DFT results

Compound & Space group & Case & Theory & Remark & Conduction-band effective mass [m_e] \\
\hline
BaAl2S4 & I422 & - & DFT (r2SCAN) & - & 0.64 \\
CsYCdBr6 & P312 & - & SOGGA & - & 0.63 \\
BaSeS & Cc & - & optB88-vdW & - & 0.31 \\
Mo4S5Se2Te & Pm & two-dimensional structure, layer count 3 & r²SCAN+D3(BJ) & - & 0.52 \\
magnesium titanium trioxide & P-1 & - & r²SCAN+rVV10 & - & 2.43 \\
Na2Sb2Se3S & Pm & - & DFT (r2SCAN) & - & 0.21 \\
Lu4C3 & I-43d & - & AM05 & - & 0.13 \\
Na5RuO4 & C2/m & - & DFT (PBEsol) & doubtful & 4.00 \\
β-cuprous iodide & P-3m1 & two-dimensional structure, layer number N = 1 & r²SCAN+D3(BJ) & - & 0.38 \\
ScTeI & Pmmn & - & HSE06+D3 & doubtful & 0.57 \\
Mg2ZnHgTe4 & Pm & - & DFT (PBEsol) & - & 0.10 \\
RbMgP & P4/nmm & - & hybrid DFT (HSE06) & - & 0.20 \\
MoSSe & R3m & - & optB88-vdW & - & 0.73 \\
Sr2MgBi2 & Cmc2_1 & - & DFT (PBEsol) & - & 0.05 \\
SnBiSbTe4 & P2/m & - & rVV10 & doubtful: the gap is so narrow that the bands may be inverted & 0.10 \\
Te2SeO7 & Pmn2_1 & two-dimensional structure, layer number N = 1 & r²SCAN+D3(BJ) & - & 1.51 \\